DFT results

[AM05] Sn7Ge3Si4 (P1, #1): density of states within about 0.4 eV of the Fermi level = 0.170 states/eV per atom
[r2SCAN+rVV10] Y3Rh2AgIn3 (P-62m, #189), Pb atom occupying an In lattice site, 16.7% Pb doping: density of states within about 0.4 eV of the Fermi level = 0.531 states/eV per atom
[r2SCAN+D3(BJ)] TiSn2S6 (P-31m, #162), Sb atom occupying a Sn lattice site, 25% Sb doping: density of states within about 0.4 eV of the Fermi level = 0.182 states/eV per atom
[r2SCAN-L] TiMoPd (P4/nmm): density of states within about 0.4 eV of the Fermi level = 0.685 states/eV per atom
[LDA] MgHfNi4 (F-43m), neutral H interstitial, 24-atom cell: density of states within about 0.4 eV of the Fermi level = 0.721 states/eV per atom
[v2-sregTM] Pt6CuAgZn (Fmm2, #42): density of states within about 0.4 eV of the Fermi level = 0.860 states/eV per atom
[PBEsol] La3BiO (R-3m, #166), C atom occupying an O lattice site, substitution level 1/7: density of states within about 0.4 eV of the Fermi level = 0.981 states/eV per atom
[r²SCAN] Ti8Ta8C15N (Fmm2, #42): density of states within about 0.4 eV of the Fermi level = 0.269 states/eV per atom
[vdW-DF-cx] La2Pt2Sn (P2/m, #10): density of states within about 0.4 eV of the Fermi level = 0.605 states/eV per atom
[HSE06] Zr6Al2P (P-62m, #189), neutral Zr vacancy defect (11-fold site), cell size N_atoms = 27: density of states within about 0.4 eV of the Fermi level = 0.629 states/eV per atom
[r²SCAN] Sc4ZrCu (P4/mmm, #123), neutral Sc antisite on the Cu site, cell size N_atoms = 24: density of states within about 0.4 eV of the Fermi level = 1.385 states/eV per atom
[PBEsol] MnCo4In (F-43m), neutral Co-on-Mn antisite, 24-atom cell: density of states within about 0.4 eV of the Fermi level = 1.229 states/eV per atom, spin polarisation near the Fermi level = -53.82 %, net spin moment of the cell = 34.24 μB, largest spin moment on one atom = 3.343 μB
[r2SCAN+rVV10] Ti3Fe8Pt (P3m1, #156) (remark: doubtful): density of states within about 0.4 eV of the Fermi level = 0.744 states/eV per atom, spin polarisation near the Fermi level = -35.17 %, largest spin moment on one atom = 2.658 μB
[SG4] Y2BiO2 (I4/mmm, #139): density of states within about 0.4 eV of the Fermi level = 0.122 states/eV per atom
[rev-vdW-DF2] TaSnS2Se2 (P-3m1), neutral Ta vacancy, 24-atom cell: density of states within about 0.4 eV of the Fermi level = 0.308 states/eV per atom
[r²SCAN] Ni2Ge (P-62m), As substituting for Ge (site 1 of 2), 1 in 9: density of states within about 0.4 eV of the Fermi level = 0.350 states/eV per atom